Calculations on the ligand transfer F* + CCl4 → Cl* + CFCl3, which hands Cl to a top Hf atom (originally bonded to 6 F) on (100) surface of HfF$_4$ (1.52 nm² slab cell) with ωB97M-V//r2SCAN+rVV10 (remark: not checked against measurements) yield a relative energy of the most stable bound configuration found, referenced to the separated reactants of -0.60 eV and an E(separated products) − E(most strongly bound state found) of 0.61 eV.
Calculations on a B atom (bonded to 3 Cl, and to O of the surface) of intact adsorbed BCl3 on α-quartz SiO$_2$(10-10) carrying 7.6 nm⁻² of vicinal silanols (adsorbate coverage of 0.76 per nm²) with PBEsol ΔSCF on r2SCAN+rVV10 geometries (remark: its lab check passed, but had no case like this) yield a BE(B 1s) relative to E$_{vac}$ of the surface prior to adsorption (single-line experimental calibration) of 198.99 eV.
With binary-encounter-Bethe (BEB) theory on G0W0 levels//ωB97X-D3(BJ), we obtain for gaseous Mo(NtBu)2(OH) (name: bis(tert-butylimido)(hydroxo)molybdenum) (remark: not checked against measurements) a peak value of the total electron ionisation cross-section Q$_{ion}$ of 35.7 Å² and an energy of the electron-impact ionisation cross-section maximum of 74 eV.
With RPBE on r2SCAN+rVV10 geometries, we obtain for a w-Al$_{0.67}$Sc$_{0.33}$N(0001) capacitor (Pt(111) electrodes, shorted, V = 0) (8 cation planes thick, ordered alloy with zigzag chains of the rarer cation, fcc Pt strained to fit the film, single domain, with 1/3 F added for each outermost cation at its top interface, polarized toward the top interface) (remark: the same calculation in HSE06 missed its lab check) an n-type SBH (polarization away from the interface) of 1.53 eV, an electron barrier height for polarization directed toward the interface of 0.80 eV, a Φ$_p$ (P pointing away from the interface) of 1.20 eV and a hole Schottky barrier height with polarization pointing toward the interface of 1.94 eV.
Calculations on rocksalt-structured Zn$_{0.67}$Mg$_{0.33}$O with substitutional Sc (8.33% of cation sites) and charge-compensating cation vacancies (4.17% of cation sites) (unstressed, disorder represented by a single Zn$_{26}$Mg$_{16}$Sc$_4$O$_{48}$ quasirandom cell) with HSE06 on r2SCAN+rVV10 geometries (remark: the same calculation in r2SCAN+rVV10 missed its lab check) yield a ΔE relative to wurtzite of 25.4 meV per formula unit.
Calculations on substitutional Si on the Zn site next to substitutional Cu on the Zn site (Si$_{Zn}$–Cu$_{Zn}$) in zincite (zinc(II) oxide) (charge +2, spin 1/2, about C1 symmetry, nucleus: O with 1 Cu at 1.89 Å and 3 Zn at 1.96 to 2.01 Å, 1.89 Å from the atom with the most spin) with DFT-HSE06 yield an isotropic hyperfine interaction with the oxygen-17 nucleus of -38.8 MHz, an electron–nuclear dipolar coupling constant T for ¹⁷O (A∥ = A$_{iso}$ + 2T) of -17.1 MHz, a ¹⁷O C$_Q$ of -2.10 MHz, an EFG asymmetry (V$_{xx}$ − V$_{yy}$)/V$_{zz}$ of 0.23, a Voronoi spin population of the atom of 0.096 electrons and an integrated s spin density inside the atomic PAW sphere of 0.005 electrons.
Calculations on an O atom (bonded to 4 Zn; 3.97 Å from the defect) at an O vacancy (charge 0; the missing O was bonded to 4 Zn; nearest metals Zn at 1.7 Å, Zn at 1.8 Å, Zn at 2.0 Å, Zn at 3.1 Å and Zn at 3.3 Å) in amorphous Ga-Zn oxide (Ga:Zn = 1:2) with LAK on r2SCAN geometries (remark: such values missed their lab check; a learned potential made the glass) yield a ¹⁷O QCC (C_Q) of -1.85 MHz.
With G0W0@ωB97X-D3(BJ)//ωB97X-D3(BJ), we obtain for gaseous MoO2Cl2(SMe2) (name: dichloro(dimethyl sulfide)dioxomolybdenum) (remark: not checked against measurements) an ionisation energy of occupied level 19, counted from the highest, degenerate levels grouped of 24.4 eV, an ionisation energy of occupied level 20, counted from the highest, degenerate levels grouped of 26.4 eV and an ionisation energy of occupied level 21, counted from the highest, degenerate levels grouped of 28.4 eV.
With DFT-r2SCAN, we obtain for substitutional P on the Si site next to substitutional P on the Si site (P$_{Si}$–P$_{Si}$) in sinoite (disilicon dinitride oxide) (charge 0, C1 symmetry, local vibrational mode: the highest of 2, mainly a stretch of N-P) (remark: its lab check passed, but had no case like this) a harmonic vibrational wavenumber of 1311 cm^-1 and a harmonic wavenumber after ¹⁴N → ¹⁵N isotope substitution at an N site 1.53 Å from the defect P atom of 1279 cm^-1.
Calculations on Al(CH$_3$)$_3$ adsorbed on Al-terminated γ-TiAl(110) precovered with 6.6 I per nm² (slab cell with a surface area of 1.37 nm²) with r2SCAN+rVV10//rev-vdW-DF2 (remark: the same calculation in rev-vdW-DF2 missed its lab check on clean surfaces; the surface itself rearranges; may include a further rebuilding of the surface; the slab's lower magnetic state isn't used) yield a binding energy to the surface (negative if bound) of -0.56 eV.
Calculations on an O atom (bonded to 2 In and 2 Ga; 3.01 Å from the defect) at an O vacancy holding one H (charge +1; as H on metal; the missing O was bonded to 3 Ga; nearest metals Ga at 1.9 Å, Ga at 2.3 Å, Ga at 2.7 Å, Ga at 2.9 Å and Ga at 2.9 Å) in amorphous In-Ga-O with In:Ga = 1:2 with LAK on r2SCAN geometries (remark: such values missed their lab check; a learned potential made the glass) yield a ¹⁷O QCC (C_Q) of 3.82 MHz.
With r2SCAN+rVV10, we obtain for monoclinic P21/c Hf$_{0.5}$Zr$_{0.5}$O$_2$ co-doped with Y (9.38%) and V (9.38%) on the cation sublattice (unstressed, disorder represented by a single Hf$_{13}$Zr$_{13}$Y$_3$V$_3$O$_{64}$ quasirandom cell) a mean q$_B$(Y) of 2.23 e, a mean q$_B$(Hf) of 2.72 e, a mean q$_B$(Zr) of 2.68 e, a mean q$_B$(V) of 2.36 e and a mean q$_B$(O) of -1.31 e.
Calculations on the cleavage of the Al–P bond by HCl in water for the AlCl2(H2O)-PH2 cluster model of AlP (3 further explicit waters, etchant at 1 mol/L, its parts already together, a path on which the metal first binds the new group) with LC-ωPBE-D3(BJ)/SMD//B3LYP-D4 (remark: this method missed its lab check; includes the metal's uptake of water; the metal may hold too few waters) yield a complexation free energy at 25 °C (reactant complex minus separated reactants) of 1.4 kJ/mol, a Gibbs free energy of the first transition state (H transfer) relative to the separated reactants at 25 °C of 10.5 kJ/mol, a free energy of the first intermediate with respect to the isolated reactants, bond intact and no new non-aqua group on the metal, 25 °C of -102.8 kJ/mol, a G$_{rel}$(TS2) at 25 °C (Al–Cl bond making, isolated reactants = 0) of -50.3 kJ/mol, a G(INT2) − G(separated reactants) at 25 °C (bond intact, new non-aqua ligand on the metal) of -83.3 kJ/mol and a relative Gibbs energy of TS3 (Al-P scission, 25 °C, separated reactants = 0) of -75.8 kJ/mol.
With HSE06 on r2SCAN geometries, we obtain for an O atom (bonded to 3 In and 1 Ga; 2.66 Å from the defect) at an O vacancy with one H 2.8 Å away (charge -1; as H on metal; the missing O was bonded to 3 In; the metals nearest to the vacant site are In at 1.6 Å, In at 1.8 Å, In at 2.3 Å, In at 3.2 Å and Ga at 3.6 Å) in amorphous In-Ga-Zn-O (In:Ga:Zn = 3:1:1) (remark: such values missed their lab check; a learned potential made the glass; it may ionize in a larger cell; metals trap two of the electrons, and in HSE06 such forms are almost never as stable as charge +1) a ¹⁷O QCC (C_Q) of 2.65 MHz.
With ωB97M-V//ωB97X-D3(BJ), we obtain for Co(acac)2 + SiH$_2$Cl$_2$ → Co(SiHCl$_2$)(acac) + Hacac (gas-phase silylation) (Hacac: acetylacetone (enol), acac: acetylacetonate) (remark: not checked against measurements; the saddle lies below the separated products) a quartet-path enthalpy barrier at 298 K measured from the separated reactants of 145.2 kJ/mol.
Calculations on substitutional Re on the Si site (Re$_{Si}$) in 4H-carborundum in P6$_3$mc (4H polytype, charge 0, spin 1/2, on the hexagonal site of Si, about Cs symmetry, nucleus: Si with 4 C at 1.88 to 1.90 Å, 3.1 Å from the atom with the most spin, mean of 2 alike) with PBEsol on HSE06 geometries (remark: a mean over unlike nuclei or directions) yield a Voronoi spin population of the atom of 0.021 electrons.
With rev-vdW-DF2, we obtain for the band of the symmetric Ru-C stretch of CH3 bonded to three Ru (one mode per cell) at the reacting site after the step NMe2* → NMe* + CH3* (earlier: NMe2 is adsorbed alone) on pristine Ru(0001) (1.0 nm² per periodic cell) (remark: not checked against measurements; the product may have lower forms) an IR intensity per cell from the dynamic dipole normal to the surface of 0.3 km/mol.
Calculations on an ordered monolayer of the phosphonic acid C11H26NO3P (R-PO(OH)2 → RPO3H* + H*, R = 11-aminoundecyl, H* on a surface anion) on clean (10-10) facet of GaN (coverage 4.06 molecules nm⁻², 2 per surface cell) with r2SCAN+rVV10 on rev-vdW-DF2 geometries (remark: not checked against measurements; protons moved, so the layer isn't quite the equation's product) yield a grafting energy per molecule from the vapour onto the ungrafted surface (favourable when negative) of -5.58 eV.
With transition-state theory on rev-vdW-DF2//r2SCAN+rVV10, we obtain for the reaction Bi(CH3)3(g) → Bi(CH3)2* + CH3* (dissociative adsorption; Bi(CH3)2 goes to the As atom and CH3 to the In atom) at two bonded surface atoms (bare In and bare As) on bare InAs(110) (in-plane supercell area 1.57 nm²) (remark: r2SCAN+rVV10 missed its lab check on barriers; a higher saddle may lie on the way; a lower path may exist) a log10 r (r in s⁻¹ per free site), from the gas phase at 1 Torr and 400 °C of -5.0, a log10 r (r in s⁻¹ per free site), from the gas phase at 1 Torr and 550 °C of -4.0, a log10 r (r in s⁻¹ per free site), from the gas phase at 1 Torr and 700 °C of -3.2, a log10[k(400 °C)/s⁻¹], starting from the adsorbed state of 2.6, a log10[k(550 °C)/s⁻¹], starting from the adsorbed state of 4.3 and a log10[k(700 °C)/s⁻¹], starting from the adsorbed state of 5.6.
With DFT-r2SCAN, we obtain for Sr on Zr's site in monoclinic ZrO2 in P21/c (net spin 0 μB at charge 0 and 1 μB at charge -1, in a metastable form at charge 0) (remark: one charge is never the lowest (negative U); the host also self-traps holes; such barriers missed their lab check, and real ones can be far lower) a classical activation energy for hole capture at charge -1, from the CC diagram of 0.43 eV.
Calculations on substitutional Ni on the Ge site (Ni$_{Ge}$) in rutile germanium oxide (μ$_{tot}$(q = -1) = 1 μB, μ$_{tot}$(q = -2) = 2 μB) with HISS + one-dimensional multiphonon theory with HSE06 coupling (remark: from an extrapolated curve; other routes probably dominate; such values missed their lab check badly, and real capture can be far faster) yield a direct nonradiative multiphonon hole capture cross section at T = 300 K, initial charge state -2 of 2.4e-23 cm².
With DFT-r2SCAN, we obtain for an extra W atom in amorphous TiB2 (relaxed from the largest voids, mean over sites) (remark: a learned potential made the glass) a Bader effective charge of W at the easiest hop's saddle, positive for electron loss of 0.47 e, a W Bader volume in the transition state for the lowest-barrier migration hop of 16.7 Å³, a W magnetic moment at the saddle point of the easiest hop of 0 Bohr magnetons and a minimum W–neighbour separation at the saddle point of the most facile hop of 2.15 Å.
With DFT-HSE06, we obtain for substitutional F on the O site next to substitutional Al on the Zr site (F$_{O}$–Al$_{Zr}$) in HfZrO$_4$ (hafnium zirconate) in Pc (polar orthorhombic phase, Hf and Zr in alternate (001) planes, charge -1, spin 1/2, on the O site with 1 Hf and 2 Zr at a mean 2.11 Å, about C1 symmetry, nucleus: Zr with 6 O at 2.08 to 2.44 Å and 1 F at 2.47 Å, with the most spin) (remark: not checked against measurements) a ⁹¹Zr nuclear quadrupole coupling constant (NQCC) of -28.7 MHz and an EFG asymmetry (V$_{xx}$ − V$_{yy}$)/V$_{zz}$ of 0.87.
With ωB97X-D3(BJ), we obtain for the transition state of the gas-phase ligand exchange Ni(CH2CHCH2)2 + GeH4 → NiH(CH2CHCH2) + GeH3CH2CHCH2 (singlet path) a magnitude of the imaginary wavenumber of 165 cm^-1, an internuclear distance R(Ni–Ge) of the additional bond between the two reactant fragments of 2.44 Å, a Ni–Ge Mayer BO (additional inter-reactant bond) of 0.39, an internuclear distance R(C–H) of the additional bond between the two reactant fragments of 2.27 Å, a C–H Mayer BO (additional inter-reactant bond) of 0.12 and a Hirshfeld fragment charge (first reactant) of 0.05 e.
Calculations on gallium on the silicon site near the interface of Si$_3$N$_4$ on polar-face GaN (5.6 Å from the Ga-face GaN (0001) interface (interface 1) into the amorphous Si$_3$N$_4$, bonded to 4 N) with DFT-HSE06 (remark: one site in one model; shallow levels aren't counted; includes a wider rearrangement of the stack; its depth differs with its charge) yield a charge state with minimum formation energy at the GaN VBM of 1 e and a stable charge q at the GaN conduction-band edge Fermi level position of -1 e.
With HSE06 ΔSCF, we obtain for an O atom (bonded to 1 W at 1.81 Å and 1 Zn at 1.98 Å with an angle of 145°; bonded to the added W; 1.4 Å into the amorphous InGaZn4O7 from the interface) at W on Zn's site with added H (charge +5; 1.9 Å into the amorphous InGaZn4O7 from the interface) in a stack of amorphous Al$_2$O$_3$ on an amorphous InGaZn$_4$O$_7$ substrate (remark: atoms' shifts narrowly missed their lab check; one small model of the interface; includes a wider rearrangement of the stack; an unsure alignment) a ΔE$_B$(O 1s) relative to the same atom in the defect-free system of 1.73 eV.
With r2SCAN+rVV10, we obtain for the etch step (*Si)(*SiH)2Si• + CF4(g) → (*Si)(*SiH)2SiF + CF3(g) (the dangling bond taking F from CF4) on (110) surface of silicon with every outermost atom terminated by a single hydrogen atom (A$_{cell}$ = 1.25 nm²) (remark: not checked against measurements) an adsorption energy E$_{ads}$ before reaction (negative = exothermic) of -0.14 eV, an energy of the separated products relative to the separated reactants of -0.29 eV, a ΔE (separated reactants → adsorbed products) of -0.47 eV and an E$_{des}$ of the gaseous product of 0.19 eV.
With rev-vdW-DF2, we obtain for H* on Al-terminated D023-ZrAl$_3$(110) (slab cell with a surface area of 1.47 nm²) (remark: lies above a mixture of thinner and denser layers in rev-vdW-DF2) a work function at an adsorbate density of 10.2 nm⁻² of 4.68 eV, an average Bader charge per adsorbate at a coverage of 10.2 nm⁻² of -0.77 e, a work function at an adsorbate density of 14.3 nm⁻² of 4.84 eV, an average Bader charge per adsorbate at a coverage of 14.3 nm⁻² of -0.76 e, a work function at an adsorbate density of 16.3 nm⁻² of 4.98 eV and an average Bader charge per adsorbate at a coverage of 16.3 nm⁻² of -0.76 e.
Calculations on a surface Ir atom (bonded to 9 Ir, and to Ru of the adsorbate; level with the adsorbate-free surface's top heavy atom; one of 4 alike) beside the adsorbed product of the step Ru(EtCp)2 → Ru(EtCp)* + EtCp* on bare Ir(111) (coverage 0.98 per nm²) with r2SCAN ΔSCF on r2SCAN+rVV10 geometries (remark: its lab check passed, but had no case like this; the product may have lower forms) yield a binding energy of the Ir 4f7/2 photoemission line (zero at the Fermi level, calibrated using one measured line) of 60.30 eV, a XPS chemical shift of Ir 4f7/2 from the substrate component of -0.51 eV, an initial-state Ir 4f7/2 chemical shift referenced to the substrate signal of -0.51 eV and a final-state (screening) contribution to the Ir 4f7/2 binding energy shift from the substrate line of 0.00 eV.
Calculations on Si–Ge bond cleavage in SiH$_2$(GeH$_3$)-GeH$_3$ (a cluster model of SiGe) by HF in aqueous solution (plus 6 explicit H2O, etchant conc. 1 M, proceeding associatively) with r2SCAN-D4/SMD//B3LYP-D4 (remark: this method missed its lab check) yield a complexation free energy at 25 °C (reactant complex minus separated reactants) of 29.0 kJ/mol, a G$_{rel}$ of the 1st TS (forming Si–F bond, 25 °C, zero at separated reactants) of 67.2 kJ/mol, a G(first intermediate, adduct) − G(separated reactants) at 25 °C of 63.5 kJ/mol, a second-intermediate free energy referenced to the free reactants (bond broken, entering group bonded to the centre, 25 °C) of 89.2 kJ/mol and a Gibbs free energy of the product complex relative to the separated reactants at 25 °C of -13.8 kJ/mol.
Calculations on the gas-phase ligand exchange Rh(C2H4)2(acac) + Si2H6 → RhH(C2H4)2 + CH3C(O)CHC(CH3)OSiH2SiH3 (acac: acetylacetonate) with transition-state theory with Eckart tunneling on ωB97M-V//ωB97X-D3(BJ) (remark: not checked against measurements) yield a log10 of the reaction efficiency k/k$_{coll}$ at 100 °C in the high-pressure limit of -17.3, a log10 of the reaction efficiency k/k$_{coll}$ at 200 °C in the high-pressure limit of -14.8, a log10 of the reaction efficiency k/k$_{coll}$ at 300 °C in the high-pressure limit of -13.2 and a log10 of the reaction efficiency k/k$_{coll}$ at 400 °C in the high-pressure limit of -12.0.
With ωB97M-V//ωB97X-D3(BJ), we obtain for the protonolysis reaction Ga(C$_2$H$_5$)(NH$_2$)$_2$(g) + NH$_3$(g) → Ga(NH$_2$)$_3$(g) + C$_2$H$_6$(g) (remark: this method missed its lab check on activation energies) a ΔH‡ (298 K, singlet path, vs. separated reactants) of 106.5 kJ/mol.